Simulation summary

- AsGa (F-43m, cubic), under uniaxial compression along [110], all other stress components relaxed: r2SCAN (remark: past the first instability in r2SCAN) shortest Ga-As distance (among the unstrained crystal's neighbours, at the highest stress) 2.38 Å, longest Ga-As distance (among the unstrained crystal's neighbours, at the highest stress) 2.43 Å